We ran DFT (PBEsol) on stishovite (SiO$_2$) (space group P4$_2$/mnm, no. 136) (remark: doubtful: it includes the strain energy of another functional's geometry) and found that its energy relative to the P1 structure is 27.51 meV/atom.